Simulation summary

[HSE06] monoclinic HfO2 in P2_1/c, no. 14, complex of a N substitutional on O and a N substitutional on O, charge +1, spin 1/2, on the O site with 3 Hf at a mean 2.08 Å and the O site with 3 Hf at a mean 2.08 Å, about C1 symmetry, nucleus: Hf with 5 O at 2.09 to 2.17 Å and 2 N at 2.10 to 2.19 Å, 2.1 Å from the atom with the most spin (remark: the isotropic part lacks core polarization): ¹⁷⁷Hf principal hyperfine coupling constant (smallest in magnitude) = -7.22 MHz, ¹⁷⁷Hf HFC principal value Aii (second largest in magnitude) = -11.6 MHz, principal component of A(¹⁷⁷Hf) with the largest absolute value = -12.3 MHz